rev-vdW-DF2 gives an ordered monolayer of the sulfonic acid C10H5F17O3S (R-SO3H → RSO3* + H*, R = 1H,1H,2H,2H-perfluorodecyl, H* on a surface anion) on α-Al2O3 (surface orientation (1-102), no adsorbates) (3.08 molecules per nm², 3 per cell) (remark: this kind of calculation missed its lab check) a SAM thickness (uncoated surface's top atom to molecules' top atom, H atoms excluded) of 14.3 Å.